Calculated properties

As2GaSe3Y6 [No. 12]
functional: DFT-r2SCAN
band centre from the Fermi level (filled shells, As 4s): -11.30 eV
electrons per atom (filled shells, As 4p): 4.0
band centre from the Fermi level (filled shells, As 4p): -3.16 eV
electrons per atom (filled shells, Se 4p): 4.7
band centre from the Fermi level (filled shells, Se 4p): -4.65 eV

C4H7N7O4 [No. 2]
functional: r2SCAN+rVV10
electrons per atom (filled shells, C 2p): 2.4
band centre from the valence band top (filled shells, C 2p): -5.97 eV
electrons per atom (filled shells, H 1s): 0.6
band centre from the valence band top (filled shells, H 1s): -6.18 eV
electrons per atom (filled shells, O 2p): 4.4
band centre from the valence band top (filled shells, O 2p): -3.85 eV

H10NiO16P4 [No. 2]
functional: r2SCAN+U+rVV10
Curie Weiss temperature: 1.0 K

AgBa3Rh [No. 11]
functional: DFT-r2SCAN
unscreened plasma energy of free electrons: 2.03 eV
least unscreened plasma energy over polarisations: 1.63 eV
lowest plasmon: 8.12 eV
sunlight absorbed by an opaque piece: 54 %
daylight through a 10 nm film: 37 %
width of hyperbolic range: 0.00 eV

H7Mg3Tc [No. 194]
functional: DFT-r2SCAN
shear modulus: 48.8 GPa
Young's modulus: 118 GPa
Poisson ratio: 0.21
density: 2.82 g/cm³
hydrostatic bulk modulus: 64.9 GPa
universal anisotropy index: 0.19

Cs3ScSb2Te6 [C2/m]
functional: r2SCAN+rVV10
mean Bader basin volume (Cs): 39.8 Å³
mean Bader basin volume (Sc): 12.3 Å³
mean Bader basin volume (Sb): 25.4 Å³
mean Bader basin volume (Te): 45.1 Å³

Fe2FrTe3 [No. 63]
functional: r2SCAN+rVV10
largest spin moment within a sphere: 3.22 μB
best other order less best altermagnet: -3.0 meV per magnetic atom

Ca(OH)Br [P63mc]
functional: DFT-r2SCAN
energy above hull: 0.0 meV/atom
cohesive energy: 4.33 eV/atom
density: 3.28 g/cm³

Mn2Na3Se4 [No. 15]
functional: r2SCAN+rVV10 shifted to the HSE06 gap
theoretical onset above band gap: 0.03 eV
onset of direct absorption at 10 per μm: 0.80 eV
direct absorption at 589 nm: 13 per μm
efficiency of an ideal solar cell 0.5 μm thick by direct absorption: 24.2 %

Sr3Cu4Ge4 [Immm]
functional: DFT-r2SCAN
elastic constant (C44): 39.0 GPa
elastic constant (C55): 36.7 GPa
elastic constant (C66): 33.3 GPa

Fe2GaMg3 [No. 227]
functional: DFT-r2SCAN
states at the Fermi level per eV per atom of its element (Fe 3d): 0.56
states at the Fermi level per eV per atom of its element (Ga 4s): 0.034
states at the Fermi level per eV per atom of its element (Ga 4p): 0.36

Ca6Zn5Si [Cmmm]
functional: DFT-r2SCAN
permittivity at 633 nm (ε1): -6.0
permittivity at 633 nm (ε2): 9.8

SrBr2·6H2O [P321]
functional: r2SCAN+rVV10
energy above hull: 0.0 meV/atom
cohesive energy: 3.67 eV/atom
density: 2.52 g/cm³
expt.: density 2.428 g/cm³

Pb2PoS [R-3m]
functional: r2SCAN+rVV10
nearest neighbours (Pb–S): 3.01 Å
nearest neighbours (Pb–Po): 3.28 Å

AuCs4CuP2 [No. 12]
functional: r2SCAN+rVV10
mean Bader basin volume (Cs): 35.7 Å³
mean Bader basin volume (Cu): 21.6 Å³
mean Bader basin volume (Au): 30.6 Å³
mean Bader basin volume (P): 33.1 Å³

Au2GeS4Sr [No. 23]
functional: DFT-HSE06
theoretical least direct gap: 1.81 eV
theoretical band gap with spin-orbit coupling: 1.43 eV
theoretical least direct gap with spin-orbit coupling: 1.76 eV

Na2Ba4Ru2O11 [Amm2]
functional: DFT-r2SCAN
energy above hull: 0.0 meV/atom
cohesive energy: 4.98 eV/atom
density: 5.58 g/cm³

AuGa4La2Ni3 [No. 115]
functional: DFT-r2SCAN
bulk modulus: 106 GPa

Nb2S2Se4W [No. 156]
functional: DFT-HSE06
mean electron mass: 1.70 m_e

C19H18O [No. 5]
functional: r2SCAN+rVV10
electron mass (along a): 5.5 m_e
electron mass (along b): 8.1 m_e
electron mass (normal to the ab plane): 11 m_e

LaMg2Zn3 [P6/mmm]
functional: DFT-r2SCAN
interband ε2 (0.5 eV): 69
interband ε2 (0.75 eV): 40
interband ε2 (1 eV): 33
interband ε2 (1.25 eV): 25
interband ε2 (1.5 eV): 34
interband ε2 (2 eV): 30

Ca3Ag6Ga5 [Pmmn]
functional: DFT-r2SCAN
states at the Fermi level per eV per atom of its element (Ca 3d): 0.33
states at the Fermi level per eV per atom of its element (Ag 4d): 0.063
states at the Fermi level per eV per atom of its element (Ga 4s): 0.048
states at the Fermi level per eV per atom of its element (Ga 4p): 0.56

Ba6Cl2HN3 [No. 164]
functional: r2SCAN+rVV10
mean electron mass: 0.71 m_e

TmPtGa [Pnma]
functional: DFT-r2SCAN
elastic constant (C44): 61.4 GPa
elastic constant (C55): 17.1 GPa
elastic constant (C66): 30.4 GPa